{"compound": "Ti4Pd4AgAu3", "space_group": "No. 44", "method": "PET-OMat-S (machine-learned potential)", "lowest optical phonon frequency at Γ (imaginary shown as negative) [cm^-1]": 27.93}
{"compound": "Cu12Si5", "space_group": "No. 155", "method": "PET-OMat-S (machine-learned potential)", "lowest optical phonon frequency at Γ (imaginary shown as negative) [cm^-1]": 43.43}